Computed values

Ca4Te3S [Pm-3m] by optB88-vdW → cell volume per atom 30.1 Å³/atom
Hf1 O4 Zr1 [#6] by r2SCAN → cell volume per atom 11.3 Å³/atom